TaTi$_7$Cu$_6$La$_2$O$_{24}$ [R$\bar{3}$, No. 148]
functional: r²SCAN
remark: the magnetic order is undecided
net magnetization: 0.1 μB per atom

W$_4$Mg$_2$CuBiO$_{16}$ [P2/c, No. 13]
functional: HSE06
net magnetization: 0.0 μB per atom

Al$_2$MnSi [P4/nmm, No. 129]
functional: r²SCAN
net magnetization: 0.0 μB per atom

Ti2Ir2SnTe [I-42d]
functional: r²SCAN
net magnetization: 0.0 μB per atom

Rb$_8$HBr$_4$F$_3$ [R$\bar{3}$m, No. 166]
functional: r2SCAN+rVV10
net magnetization: 0.0 μB per atom

Ca2Fe2O5 [Ima2]
functional: r²SCAN
net magnetization: 0.0 μB per atom

Hf$_5$Sc$_{18}$SrN$_{24}$ [I4/mmm, No. 139]
functional: r²SCAN
net magnetization: 0.0 μB per atom

SmPaO4 [R-3m]
functional: r²SCAN
remark: 4f moments left out
net magnetization: 0.0 μB per atom

Ca4IrIn [F-43m]
functional: r²SCAN
net magnetization: 0.0 μB per atom

Os$_5$Ti$_3$Ge$_2$ [P4/mbm, No. 127]
functional: r²SCAN
net magnetization: 0.0 μB per atom

V$_2$AgLuO$_7$ [C2, No. 5]
functional: HSE06
net magnetization: 0.0 μB per atom

Sr32Ge8N31H [P1]
functional: r2SCANh
net magnetization: 0.0 μB per atom